First-principles data

According to LDA, Ru6PtPd [Fm-3m] has an electronic density of states near the Fermi level (within about 0.2 eV) of 1.032 states/eV per atom. According to HSE06, Mg2CuGaSe4 [C2] has a theoretical energy band gap of 2.23 eV. According to PBEsol, Pd2HfLi [Fm-3m, cubic] (using the MgHfPd2 cell parameters) has a bulk modulus of 97 GPa. At the r2SCAN+rVV10 level, FeCo2PtNi4 [Pmmm] shows a net magnetization of 1.27 μB per atom. According to HSE06, Mn3Se4 [Fd-3m, cubic] (remark: not the ground state) has a heat of formation of -0.79 eV atom⁻¹. At the MS1 level, TaSn3Se8 [P3m1] (remark: doubtful: the average over energy may be far from the value at the Fermi level itself, and can even change the other way) shows an electronic density of states near the Fermi level (within about 0.4 eV) of 0.204 states/eV per atom. At the optB88-vdW level, NiCoFe5 [Cm, monoclinic] shows a net magnetization of 2.22 μB per atom. According to r²SCAN, HfLa2MgO6 [R-3, rhombohedral] has an atomic volume of 13.0 Å³ per atom. According to DSH, C6H2Cl2O4 [P21/c] (at 6 GPa) has a theoretical direct band gap of 2.472 eV. According to SCAN, Sb2SeO6 [Ccce, orthorhombic] (remark: doubtful) has an electron effective mass of 0.60 m_e. According to r²SCAN, RhPtCa2Si2 [P21/m, monoclinic] has a lattice parameter along the a axis of 7.250 Å, a b-axis lattice constant of 4.047 Å, a lattice constant c of 8.103 Å, a theoretical density of 6.066 g/cm3, an avg. NN distance r_NN of 2.634 Å and a lattice parameter β (conventional cell) of 90.03 °. According to r²SCAN, ZrTi2SiGe5 [C2, monoclinic] has an atomic volume of 16.3 Å³ per atom.